First-principles data

With PBE0@PBE, we obtain for a two-dimensional crystal of Ga4TeSeS2 (biaxially strained in plane by +1%) a calculated E_g^dir of 2.863 eV. With GW (G0W0@PBE), we obtain for TiSiO4 (Cmmm, #65) (keeping the GeSiO4 lattice) a calculated E_g^dir of 2.993 eV. With HSE06@PBE, we obtain for InAlO3 (R-3c, #167) a calculated E_g^dir of 3.790 eV. With HSE06@PBE, we obtain for Ga2AlSb3 (Pm, #6) a calculated E_g^dir of 0.936 eV.